Relaxed structures from a DFT study of an N vacancy near the interface of Si3N4 on the polar faces of GaN

They can include metastable forms and reference structures, such as a clean host or a free molecule. Learned potentials proposed many of the starting structures, and made any amorphous part.

A periodic cell (Ga75H21N145Si50, charge +1), relaxed in r2SCAN:
291
Lattice="11.4786 0 0 -0.4415 11.4701 0 -0.2932 -0.2245 23.9293" pbc="T T T"
H 7.296 10.24 0.018
N 10.222 1.231 0.422
N 6.19 4.957 0.632
N 0.06 6.583 0.619
N 9.282 4.339 0.67
N 1.722 0.39 0.847
N 7.035 1.921 0.778
N 3.082 5.731 0.838
N 2.193 8.814 0.842
N 10.569 9.604 0.791
N 4.324 11.05 0.782
N 3.877 2.653 0.888
N 0.829 3.539 0.943
N 8.344 7.323 0.938
N 5.295 8.054 0.874
N 7.451 10.37 1.006
Ga 8.76 2.463 1.257
Ga 5.756 3.183 1.337
Ga 4.819 6.201 1.334
Ga 9.26 10.941 1.322
Ga 6.556 0.241 1.44
Ga 0.451 1.623 1.407
Ga 7.856 5.512 1.407
Ga 1.838 6.992 1.403
Ga 10.153 7.82 1.393
Ga 0.874 10.143 1.404
Ga 3.406 0.854 1.49
Ga 2.683 4.057 1.534
Ga 10.988 4.845 1.486
Ga 3.949 9.297 1.496
Ga 7.024 8.576 1.561
N 8.827 2.481 3.262
N 5.689 3.242 3.331
N 7.906 5.519 3.343
N 4.843 6.289 3.34
N 10.133 7.826 3.334
N 9.246 10.922 3.292
N 6.556 0.172 3.392
N 3.497 0.918 3.428
N 0.384 1.714 3.359
N 2.609 3.982 3.447
N 10.995 4.807 3.381
N 1.724 7.061 3.368
N 3.934 9.337 3.411
N 0.839 10.098 3.37
N 7.027 8.588 3.46
Ga 7.031 1.978 3.944
Ga 1.709 0.422 4.014
Ga 10.111 1.217 4.003
Ga 3.951 2.708 4.031
Ga 0.837 3.485 4.023
Ga 9.225 4.246 3.989
Ga 6.129 5.007 3.995
Ga 3.07 5.791 3.999
Ga -0.023 6.583 4.039
Ga 8.369 7.302 4.01
Ga 5.252 8.048 4.045
Ga 2.149 8.84 4.032
Ga 10.553 9.63 3.988
Ga 7.476 10.405 4.003
Ga 4.373 11.128 4.062
N 7.02 1.977 5.919
N 9.226 4.263 5.937
N 6.13 5.021 5.945
N 10.54 9.638 5.939
N 1.701 0.445 5.974
N 10.105 1.214 5.96
N 3.923 2.73 5.979
N 0.827 3.498 5.968
N 3.041 5.794 5.955
N -0.05 6.571 5.975
N 8.356 7.328 5.95
N 5.24 8.078 5.981
N 2.143 8.863 5.975
N 7.468 10.402 5.952
N 4.359 11.145 6.001
Ga 6.574 0.201 6.593
Ga 3.464 0.957 6.622
Ga 0.391 1.722 6.631
Ga 8.77 2.482 6.586
Ga 5.691 3.236 6.59
Ga 2.598 4.011 6.605
Ga 10.992 4.776 6.596
Ga 7.892 5.542 6.563
Ga 4.803 6.285 6.599
Ga 1.729 7.072 6.601
Ga 10.112 7.867 6.598
Ga 7.016 8.612 6.567
Ga 3.911 9.356 6.609
Ga 0.82 10.139 6.626
Ga 9.225 10.901 6.611
N 8.757 2.497 8.538
N 5.668 3.239 8.544
N 10.995 4.788 8.547
N 7.88 5.566 8.501
N 4.79 6.283 8.546
N 1.72 7.083 8.54
N 10.111 7.904 8.544
N 7 8.626 8.513
N 3.897 9.354 8.549
N 6.549 0.199 8.554
N 3.449 0.973 8.575
N 0.389 1.732 8.598
N 2.581 4.018 8.564
N 0.817 10.149 8.593
N 9.215 10.909 8.568
Ga 9.206 4.302 9.123
Ga -0.056 6.601 9.134
Ga 8.339 7.356 9.115
Ga 5.239 8.076 9.13
Ga 10.087 1.229 9.189
Ga 6.99 1.983 9.188
Ga 3.9 2.755 9.226
Ga 0.837 3.517 9.246
Ga 6.129 5.017 9.158
Ga 3.016 5.797 9.204
Ga 2.134 8.857 9.21
Ga 7.44 10.4 9.177
Ga 4.319 11.145 9.162
Ga 1.708 0.449 9.273
Ga 10.542 9.677 9.276
N 9.19 4.352 11.048
N 8.347 7.391 11.033
N 10.057 1.255 11.127
N 6.131 4.996 11.113
N -0.076 6.644 11.055
N 5.242 8.045 11.068
N 7.411 10.411 11.147
N 4.261 11.109 11.097
N 1.706 0.45 11.248
N 6.976 1.978 11.162
N 3.886 2.776 11.19
N 0.822 3.542 11.249
N 2.993 5.808 11.156
N 2.131 8.841 11.166
N 10.537 9.749 11.31
Ga 10.95 4.878 11.647
Ga 6.454 0.172 11.703
Ga 8.763 2.573 11.679
Ga 7.862 5.638 11.696
Ga 4.784 6.252 11.709
Ga 10.089 7.907 11.746
Ga 6.995 8.6 11.678
Ga 3.924 9.294 11.702
Ga 0.341 1.725 11.847
Ga 5.655 3.239 11.792
Ga 1.654 7.06 11.799
Ga 9.112 11.013 11.845
Ga 3.474 0.976 11.862
Ga 2.592 4.067 11.951
Ga 0.908 10.13 11.964
H 3.716 1.145 13.446
H 0.2 1.538 13.388
N 6.056 0.035 13.537
N 8.931 2.962 13.53
N 10.772 5.213 13.588
N 8.056 5.791 13.615
N 4.985 6.112 13.621
N 6.978 8.301 13.571
N 1.364 7.16 13.728
N 9.988 7.824 13.659
N 4.042 8.717 13.683
N 2.91 4.314 13.849
N 8.996 0.017 13.896
N 5.534 3.178 13.921
N 1.519 9.883 13.897
H -0.043 4.538 13.996
H 6.506 3.432 14.14
Si 9.119 4.584 14.051
Si 8.382 7.425 14.139
Si 5.483 7.636 14.143
H 4.255 9.659 14.051
Si -0.234 6.831 14.294
Si 4.509 4.688 14.426
Si 2.341 8.41 14.382
H 0.442 2.684 14.457
H 9.285 10.987 14.455
Si 5.572 1.374 14.578
Si 6.934 11.2 14.572
Si 8.801 1.723 14.682
N 0.512 3.426 15.162
Si 0.842 10.658 15.193
N 7.23 1.39 15.266
Si 2.126 3.952 15.31
N 1.476 0.857 15.508
N 9.145 4.327 15.719
N 10.617 10.664 15.654
N 4.625 0.54 15.908
N 10.051 1.831 15.89
N 3.296 2.815 15.943
N 5.682 7.664 15.857
N 8.439 7.843 15.86
N 6.597 10.195 15.883
N 2.748 8.158 16.045
Si 10.549 3.447 16.124
N -0.43 6.724 16.089
N 4.621 4.901 16.199
Si -0.146 0.818 16.28
Si 2.958 1.242 16.327
H 8.969 5.112 16.329
Si 7.019 8.61 16.415
N 1.878 5.271 16.472
Si 4.317 8.019 16.72
N 1.239 10.102 16.832
Si 5.297 10.932 16.848
Si 9.739 7.522 16.926
H 6.33 2.193 17.104
Si 4.42 3.408 17.112
Si 0.407 5.642 17.224
Si 3.362 5.471 17.305
Si -0.409 10.181 17.26
Si 2.531 9.314 17.429
N 4.256 9.65 17.371
N 10.941 4.12 17.625
N 5.585 2.385 17.782
H 6.614 6.176 17.881
N 10.375 8.824 17.937
N -0.183 0.301 17.99
N 2.474 1.454 17.974
N 3.896 6.918 18.02
N 6.875 0.128 18.132
N 9.262 6.383 18.125
N 7.089 8.801 18.128
H 1.95 0.693 18.381
N 3.368 4.11 18.356
Si 9.686 3.768 18.838
Si 7.723 5.936 18.812
Si 7.421 10.379 18.842
N 0.551 6.403 18.864
Si 5.925 1.23 19.112
Si 2.484 2.81 19.054
N 8.024 4.265 19.076
N 9.511 2.089 19.191
N 2.325 8.962 19.175
H 8.519 1.927 19.347
Si 10.381 0.618 19.438
Si 10.376 6.367 19.442
Si 3.495 7.652 19.497
N 9.046 10.591 19.488
Si 10.168 9.203 19.63
Si 6.512 8.195 19.692
N 4.917 -0.027 19.878
N 0.954 2.824 20.038
N 10.319 4.782 20.097
N 3.626 2.376 20.237
Si 1.516 6.788 20.24
N 4.875 8.278 20.169
N 7.446 6.896 20.266
N 6.711 9.843 20.306
N 6.372 2.253 20.407
N 9.905 7.703 20.366
N 2.15 0.256 20.516
Si 7.096 3.826 20.465
N 0.086 9.734 20.543
Si 1.814 10.018 20.528
N 5.659 4.742 20.604
Si 3.75 0.776 20.791
Si 4.878 3.286 20.847
Si 4.867 9.937 20.781
Si -0.08 3.874 20.948
H -0.294 10.498 21.123
N 11.007 0.739 21.208
Si 1.125 1.433 21.157
Si 8.652 7.385 21.501
H 0.302 8.166 21.555
N 0.717 7.236 21.721
N 3.177 9.846 21.661
Si 7.296 10.136 21.917
N 8.394 0.305 22.156
N 7.532 4.107 22.155
N 0.632 4.755 22.275
N 8.218 8.777 22.331
N 10.343 3.004 22.361
N 9.525 6.051 22.446
N 5.572 10.229 22.387
H 7.604 0.85 22.526
N 4.09 0.899 22.466
Si 9.87 1.15 22.519
N 4.506 3.58 22.496
N 1.724 2.225 22.598
Si 5.842 4.751 22.647
H 5.728 6.234 22.617
Si -0.216 6.19 22.78
Si 9.022 4.39 22.86
Si 4.057 10.798 22.967
Si 3.478 2.355 23.103
Si 0.561 3.306 23.201
H 10.198 9.355 23.7
H 5.051 7.895 23.784
H 1.958 8.586 23.751
H 8 7.258 23.861

A periodic cell (Ga75H21N145Si50, charge +1), relaxed in r2SCAN:
291
Lattice="11.4786 0 0 -0.4415 11.4701 0 -0.2932 -0.2245 23.9293" pbc="T T T"
H 7.277 10.275 0.003
N 10.201 1.265 0.402
N 0.082 6.623 0.546
N 9.233 4.377 0.603
N 6.178 4.972 0.746
N 1.717 0.422 0.836
N 7.022 1.955 0.769
N 3.878 2.703 0.846
N 3.087 5.762 0.839
N 2.201 8.847 0.829
N 10.572 9.64 0.767
N 4.328 11.085 0.765
N 0.809 3.562 0.92
N 8.344 7.349 0.913
N 5.298 8.075 0.881
N 7.449 10.397 0.99
Ga 8.757 2.491 1.24
Ga 10.17 7.846 1.346
Ga 9.259 10.97 1.302
Ga 6.555 0.264 1.433
Ga 0.438 1.649 1.391
Ga 5.732 3.164 1.405
Ga 10.973 4.889 1.421
Ga 7.889 5.549 1.436
Ga 4.786 6.258 1.402
Ga 1.83 7.024 1.38
Ga 0.877 10.172 1.39
Ga 3.405 0.891 1.46
Ga 2.662 4.085 1.514
Ga 3.95 9.335 1.488
Ga 7.032 8.606 1.552
N 8.825 2.505 3.249
N 0.382 1.734 3.345
N 10.988 4.834 3.333
N 10.137 7.848 3.301
N 9.248 10.941 3.277
N 6.56 0.194 3.385
N 3.501 0.944 3.405
N 5.685 3.257 3.36
N 2.606 4.002 3.431
N 7.91 5.543 3.353
N 4.843 6.313 3.369
N 1.726 7.083 3.353
N 3.939 9.361 3.405
N 0.844 10.12 3.358
N 7.032 8.609 3.452
Ga 1.712 0.443 4
Ga 10.113 1.235 3.993
Ga 7.04 1.992 3.957
Ga 3.937 2.726 4.04
Ga 0.828 3.509 4.001
Ga 9.236 4.264 3.984
Ga 6.133 5.028 4.011
Ga 3.059 5.81 4.003
Ga -0.024 6.603 4.018
Ga 8.381 7.331 4.008
Ga 2.152 8.86 4.024
Ga 10.558 9.649 3.973
Ga 7.482 10.425 3.999
Ga 5.258 8.08 4.053
Ga 4.373 11.153 4.055
N 7.03 1.988 5.923
N 9.235 4.275 5.929
N 8.366 7.343 5.947
N 10.549 9.649 5.929
N 7.476 10.415 5.948
N 1.71 0.457 5.963
N 10.112 1.225 5.951
N 3.926 2.742 5.982
N 0.83 3.512 5.951
N 6.139 5.034 5.951
N 3.046 5.807 5.956
N -0.043 6.584 5.959
N 5.249 8.095 5.984
N 2.152 8.876 5.969
N 4.365 11.159 5.995
Ga 6.582 0.209 6.597
Ga 3.469 0.965 6.626
Ga 0.399 1.733 6.625
Ga 8.782 2.493 6.588
Ga 5.698 3.246 6.594
Ga 2.599 4.024 6.605
Ga 11 4.79 6.593
Ga 7.905 5.555 6.565
Ga 4.81 6.301 6.604
Ga 1.734 7.088 6.6
Ga 10.123 7.879 6.599
Ga 7.026 8.625 6.573
Ga 3.917 9.37 6.613
Ga 0.829 10.151 6.624
Ga 9.235 10.911 6.609
N 8.772 2.501 8.538
N 5.683 3.243 8.543
N 11.008 4.795 8.542
N 7.894 5.572 8.5
N 4.805 6.291 8.548
N 1.733 7.092 8.539
N 10.125 7.908 8.546
N 7.012 8.63 8.516
N 6.562 0.199 8.557
N 3.461 0.972 8.578
N 0.404 1.731 8.595
N 2.592 4.022 8.562
N 3.909 9.358 8.551
N 0.832 10.152 8.593
N 9.229 10.911 8.567
Ga 9.22 4.306 9.127
Ga -0.039 6.606 9.141
Ga 8.352 7.361 9.122
Ga 5.251 8.084 9.145
Ga 10.1 1.23 9.191
Ga 7.004 1.983 9.191
Ga 3.914 2.756 9.22
Ga 0.847 3.518 9.243
Ga 6.143 5.022 9.163
Ga 3.029 5.804 9.205
Ga 2.149 8.863 9.225
Ga 7.456 10.401 9.186
Ga 4.332 11.145 9.173
Ga 1.722 0.447 9.284
Ga 10.56 9.682 9.285
N 8.361 7.39 11.038
N 10.071 1.247 11.129
N 9.207 4.349 11.051
N 6.15 4.993 11.115
N -0.049 6.642 11.06
N 5.258 8.048 11.083
N 4.281 11.1 11.108
N 6.995 1.968 11.161
N 3.906 2.766 11.178
N 0.834 3.532 11.242
N 3.015 5.807 11.152
N 2.154 8.838 11.183
N 7.432 10.402 11.154
N 1.729 0.437 11.269
N 10.563 9.748 11.32
Ga 6.477 0.162 11.715
Ga 8.78 2.569 11.685
Ga 10.97 4.876 11.651
Ga 7.88 5.636 11.708
Ga 4.805 6.254 11.721
Ga 10.108 7.903 11.745
Ga 7.01 8.595 11.706
Ga 3.942 9.288 11.747
Ga 5.675 3.231 11.79
Ga 1.684 7.056 11.82
Ga 3.501 0.973 11.86
Ga 0.356 1.715 11.85
Ga 2.609 4.057 11.927
Ga 9.13 11.005 11.858
Ga 0.937 10.113 12.008
H 0.204 1.506 13.386
N 6.068 -0.014 13.543
H 3.797 1.149 13.455
N 8.943 2.952 13.536
N 10.796 5.207 13.588
N 8.084 5.792 13.624
N 5.009 6.101 13.627
N 10.018 7.821 13.65
N 6.996 8.292 13.6
N 1.411 7.132 13.746
N 4.068 8.687 13.74
N 2.936 4.274 13.808
N 9 -0.006 13.921
N 5.552 3.149 13.89
H -0.022 4.527 13.996
N 1.571 9.829 13.958
H 6.521 3.388 14.131
Si 9.143 4.577 14.054
H 4.276 9.629 14.11
Si 8.416 7.428 14.153
Si 5.505 7.615 14.195
Si -0.2 6.831 14.287
H 0.434 2.633 14.433
Si 4.531 4.654 14.387
Si 2.39 8.35 14.469
H 9.291 10.964 14.47
Si 5.546 1.328 14.561
Si 6.932 11.183 14.603
Si 8.801 1.711 14.689
N 0.522 3.38 15.129
N 7.22 1.381 15.256
Si 2.139 3.902 15.259
Si 0.896 10.602 15.255
N 1.49 0.812 15.512
N 9.175 4.32 15.72
N 10.669 10.613 15.698
N 4.617 0.469 15.919
N 10.061 1.809 15.89
N 3.3 2.749 15.892
N 5.711 7.663 15.907
N 8.489 7.87 15.868
N 6.58 10.194 15.925
Si 10.578 3.428 16.119
N 4.637 4.839 16.138
N -0.372 6.767 16.059
N 2.801 8.055 16.156
Si -0.135 0.787 16.273
Si 2.968 1.185 16.323
H 9.051 5.131 16.31
N 1.894 5.239 16.386
Si 7.056 8.615 16.43
Si 9.827 7.584 16.911
Si 4.375 7.954 16.868
N 1.322 10.067 16.907
Si 5.261 10.885 16.909
H 6.305 2.118 17.033
Si 4.413 3.362 17.051
Si 3.371 5.431 17.216
Si 0.462 5.665 17.193
Si -0.334 10.194 17.316
N 4.26 9.588 17.527
N 10.974 4.139 17.6
Si 2.52 9.167 17.607
N 5.591 2.37 17.724
H 6.786 6.289 17.761
N -0.159 0.32 18.003
N 2.512 1.403 17.975
N 10.408 8.866 17.976
N 9.42 6.424 18.1
N 4.025 6.745 18.076
N 7.147 8.825 18.137
N 6.877 0.172 18.163
N 3.331 4.053 18.271
H 2.019 0.628 18.394
Si 7.877 6.051 18.712
Si 9.702 3.827 18.82
N 0.698 6.422 18.78
H 8.527 1.922 18.851
Si 7.419 10.413 18.854
Si 2.438 2.786 18.999
N 8.025 4.374 19.036
Si 5.901 1.305 19.118
N 9.484 2.136 19.125
N 2.084 8.8 19.307
Si 10.364 0.669 19.419
Si 10.562 6.423 19.421
N 9.03 10.637 19.502
Si 6.575 8.203 19.693
Si 10.176 9.253 19.668
Si 4.242 6.519 19.814
N 4.95 0.022 19.917
N 0.919 2.812 19.987
Si 1.825 7.13 19.985
N 10.369 4.831 20.061
N 5.288 5.014 20.174
N 7.521 6.881 20.216
N 4.964 8.063 20.208
N 3.518 2.422 20.272
N 6.202 2.558 20.328
Si 6.944 4.113 20.334
N 9.966 7.722 20.346
N 6.672 9.842 20.29
N 2.152 0.247 20.53
Si 1.759 9.995 20.58
Si 4.719 3.472 20.735
N 0.019 9.804 20.664
Si 3.747 0.806 20.788
Si 4.818 9.809 20.772
Si -0.034 3.918 20.902
Si 1.115 1.446 21.131
N 10.974 0.807 21.185
H -0.358 10.585 21.209
Si 8.715 7.392 21.461
H 0.384 8.154 21.488
N 0.847 7.24 21.568
N 3.183 9.844 21.661
Si 7.276 10.131 21.895
N 8.356 0.317 22.147
N 7.375 4.337 22.076
N 10.274 3.049 22.33
N 0.653 4.744 22.259
N 8.22 8.776 22.282
N 4.499 3.68 22.433
N 9.568 6.077 22.393
N 5.56 10.183 22.38
N 4.106 0.938 22.461
Si 9.829 1.197 22.484
H 7.575 0.832 22.572
N 1.702 2.242 22.579
H 5.53 6.14 22.574
Si -0.117 6.232 22.665
Si 8.963 4.462 22.779
Si 5.801 4.732 22.927
Si 4.072 10.822 22.942
Si 3.473 2.398 23.054
Si 0.516 3.315 23.175
H 1.967 8.616 23.737
H 10.221 9.398 23.675
H 7.996 7.278 23.833
H 5.04 7.908 23.791

A periodic cell (Ga75H21N145Si50, charge +2, net moment 1 μB), relaxed in r2SCAN:
291
Lattice="11.4786 0 0 -0.4415 11.4701 0 -0.2932 -0.2245 23.9293" pbc="T T T"
H 7.3 10.241 0.02
N 10.213 1.236 0.425
N 0.046 6.585 0.615
N 9.261 4.335 0.661
N 6.203 4.949 0.744
N 1.72 0.4 0.834
N 7.028 1.929 0.777
N 3.085 5.736 0.831
N 2.192 8.818 0.839
N 10.569 9.611 0.791
N 4.321 11.059 0.781
N 3.89 2.68 0.864
N 0.825 3.542 0.946
N 8.343 7.325 0.946
N 5.297 8.052 0.877
N 7.45 10.373 1.008
Ga 8.759 2.456 1.277
Ga 9.26 10.944 1.332
Ga 6.555 0.24 1.447
Ga 0.446 1.624 1.414
Ga 5.745 3.139 1.427
Ga 4.79 6.233 1.396
Ga 1.83 6.997 1.4
Ga 10.155 7.832 1.404
Ga 0.876 10.153 1.405
Ga 3.401 0.868 1.482
Ga 2.677 4.065 1.54
Ga 10.981 4.846 1.486
Ga 7.902 5.526 1.467
Ga 3.945 9.306 1.499
Ga 7.026 8.583 1.571
N 8.823 2.485 3.272
N 10.133 7.833 3.339
N 9.246 10.925 3.297
N 6.556 0.178 3.394
N 3.497 0.929 3.418
N 0.383 1.717 3.361
N 5.687 3.241 3.371
N 2.609 3.986 3.448
N 10.99 4.81 3.379
N 7.911 5.524 3.377
N 4.841 6.294 3.365
N 1.723 7.064 3.363
N 3.934 9.342 3.411
N 0.84 10.105 3.368
N 7.026 8.592 3.466
Ga 1.71 0.426 4.02
Ga 10.113 1.219 4.015
Ga 7.037 1.973 3.977
Ga 0.834 3.488 4.03
Ga 9.231 4.244 4.014
Ga 6.13 5.013 4.026
Ga 3.06 5.795 4.019
Ga -0.024 6.587 4.045
Ga 8.373 7.315 4.033
Ga 2.147 8.844 4.035
Ga 10.556 9.637 3.997
Ga 7.476 10.409 4.014
Ga 3.939 2.71 4.056
Ga 5.252 8.061 4.062
Ga 4.37 11.135 4.066
N 7.023 1.979 5.936
N 10.543 9.643 5.944
N 1.704 0.45 5.976
N 10.107 1.218 5.965
N 3.922 2.735 5.992
N 0.828 3.502 5.97
N 9.229 4.265 5.951
N 6.131 5.025 5.961
N 3.04 5.798 5.965
N -0.049 6.575 5.978
N 8.357 7.334 5.964
N 5.241 8.084 5.99
N 2.144 8.867 5.976
N 7.469 10.407 5.958
N 4.359 11.151 6.002
Ga 6.574 0.202 6.607
Ga 3.464 0.959 6.635
Ga 0.394 1.726 6.64
Ga 8.774 2.484 6.604
Ga 5.691 3.239 6.607
Ga 2.595 4.015 6.62
Ga 10.995 4.781 6.608
Ga 7.896 5.547 6.579
Ga 4.802 6.292 6.614
Ga 1.728 7.079 6.61
Ga 10.116 7.873 6.609
Ga 7.017 8.618 6.581
Ga 3.91 9.362 6.617
Ga 0.823 10.144 6.634
Ga 9.228 10.905 6.62
N 8.761 2.5 8.55
N 7.883 5.57 8.511
N 1.722 7.088 8.545
N 7.003 8.631 8.521
N 6.551 0.202 8.563
N 3.451 0.978 8.583
N 0.393 1.736 8.605
N 5.671 3.243 8.554
N 2.583 4.022 8.573
N 10.998 4.793 8.554
N 4.792 6.288 8.554
N 10.114 7.909 8.551
N 3.899 9.359 8.553
N 0.82 10.155 8.598
N 9.218 10.914 8.574
Ga 9.209 4.305 9.134
Ga -0.054 6.606 9.142
Ga 8.343 7.361 9.124
Ga 5.241 8.082 9.138
Ga 10.091 1.233 9.198
Ga 6.993 1.986 9.199
Ga 3.902 2.759 9.235
Ga 6.131 5.022 9.167
Ga 3.017 5.803 9.211
Ga 2.136 8.863 9.216
Ga 7.445 10.404 9.184
Ga 4.321 11.149 9.17
Ga 1.712 0.454 9.283
Ga 0.839 3.52 9.256
Ga 10.546 9.682 9.283
N 8.35 7.395 11.04
N 10.062 1.259 11.135
N 9.193 4.354 11.057
N 6.135 5 11.119
N -0.072 6.648 11.06
N 5.246 8.049 11.073
N 4.265 11.113 11.103
N 6.98 1.981 11.17
N 3.89 2.78 11.197
N 2.996 5.813 11.16
N 2.134 8.845 11.169
N 7.418 10.414 11.151
N 1.714 0.457 11.261
N 0.824 3.545 11.257
N 10.542 9.754 11.313
Ga 6.461 0.173 11.704
Ga 8.767 2.576 11.689
Ga 10.953 4.883 11.652
Ga 7.865 5.641 11.702
Ga 4.787 6.256 11.712
Ga 10.093 7.913 11.748
Ga 6.999 8.605 11.683
Ga 3.928 9.298 11.706
Ga 5.661 3.244 11.798
Ga 1.658 7.064 11.801
Ga 9.118 11.017 11.85
Ga 3.485 0.982 11.863
Ga 0.344 1.73 11.856
Ga 2.595 4.072 11.952
Ga 0.912 10.134 11.967
H 0.2 1.539 13.397
N 6.061 0.02 13.536
H 3.777 1.166 13.456
N 8.933 2.966 13.541
N 10.774 5.219 13.592
N 8.058 5.796 13.622
N 4.988 6.115 13.624
N 6.981 8.307 13.577
N 1.369 7.165 13.73
N 9.992 7.831 13.661
N 4.046 8.72 13.686
N 2.917 4.314 13.848
N 8.997 0.022 13.904
N 5.54 3.181 13.921
N 1.524 9.889 13.898
H -0.039 4.544 13.996
H 4.262 9.664 14.05
H 6.511 3.429 14.146
Si 9.122 4.589 14.057
Si 8.386 7.43 14.138
Si 5.485 7.638 14.143
Si -0.229 6.838 14.29
H 0.446 2.682 14.448
Si 4.516 4.689 14.422
Si 2.346 8.414 14.38
H 9.286 10.99 14.46
Si 5.553 1.364 14.556
Si 6.936 11.2 14.574
Si 8.795 1.726 14.69
N 0.517 3.423 15.155
Si 0.838 10.659 15.19
N 7.218 1.388 15.267
Si 2.13 3.951 15.304
N 1.469 0.858 15.512
N 9.155 4.333 15.726
N 10.614 10.659 15.656
N 4.618 0.527 15.903
N 10.045 1.834 15.907
N 3.293 2.807 15.94
N 5.684 7.662 15.859
N 8.443 7.847 15.86
N 6.601 10.194 15.887
N 2.753 8.164 16.047
Si 10.56 3.45 16.118
N -0.421 6.736 16.087
N 4.625 4.895 16.201
Si -0.152 0.813 16.284
Si 2.954 1.234 16.323
H 8.994 5.125 16.331
Si 7.021 8.606 16.412
N 1.887 5.277 16.463
Si 4.32 8.017 16.721
N 1.241 10.103 16.829
Si 5.294 10.924 16.834
Si 9.745 7.526 16.919
H 6.297 2.15 17.057
Si 4.416 3.402 17.102
Si 0.418 5.655 17.212
Si 3.366 5.468 17.302
Si -0.405 10.174 17.257
Si 2.534 9.318 17.421
N 4.262 9.648 17.384
N 10.967 4.132 17.616
N 5.582 2.367 17.761
H 6.638 6.153 17.809
N 10.377 8.821 17.941
N -0.181 0.284 17.996
N 2.482 1.439 17.981
N 3.896 6.915 18.023
N 6.891 0.129 18.133
N 9.267 6.385 18.115
N 7.086 8.791 18.13
N 3.353 4.096 18.346
H 1.941 0.68 18.372
H 8.599 1.847 18.739
Si 9.733 3.76 18.828
Si 7.723 5.921 18.765
Si 7.42 10.367 18.848
N 0.548 6.412 18.863
Si 2.465 2.804 19.042
N 8.07 4.254 19.049
Si 5.914 1.219 19.078
N 9.505 2.076 19.149
N 2.321 8.972 19.173
Si 10.378 0.613 19.438
Si 10.371 6.368 19.433
Si 3.481 7.659 19.49
N 9.038 10.587 19.499
Si 10.16 9.201 19.629
Si 6.495 8.181 19.684
N 4.923 -0.01 19.884
N 0.935 2.823 20.033
N 5.645 4.663 20.129
N 10.327 4.78 20.095
Si 1.504 6.794 20.24
N 7.408 6.849 20.25
N 4.862 8.269 20.18
N 3.584 2.394 20.268
N 6.699 9.828 20.305
N 6.319 2.303 20.373
Si 7.143 3.819 20.417
N 9.874 7.699 20.36
N 2.143 0.26 20.522
Si 1.805 10.021 20.526
N 0.078 9.727 20.55
Si 3.742 0.781 20.793
Si 4.859 3.311 20.794
Si 4.86 9.934 20.783
Si -0.075 3.883 20.953
H -0.304 10.48 21.142
N 10.995 0.753 21.205
Si 1.118 1.439 21.155
Si 8.625 7.363 21.487
H 0.284 8.168 21.554
N 0.691 7.234 21.717
N 3.173 9.863 21.657
Si 7.282 10.116 21.918
N 7.472 4.108 22.141
N 8.383 0.286 22.173
N 0.624 4.758 22.284
N 8.175 8.739 22.332
N 10.32 3.009 22.361
H 5.676 6.009 22.439
N 9.497 6.031 22.434
N 5.564 10.228 22.388
N 4.105 0.915 22.462
Si 9.858 1.147 22.52
N 4.57 3.609 22.451
H 7.61 0.798 22.619
N 1.732 2.247 22.59
Si -0.237 6.19 22.779
Si 9.002 4.379 22.851
Si 5.89 4.631 22.932
Si 4.055 10.806 22.968
Si 3.49 2.371 23.079
Si 0.556 3.311 23.208
H 1.956 8.593 23.748
H 10.204 9.361 23.7
H 5.045 7.891 23.787
H 8.004 7.255 23.867
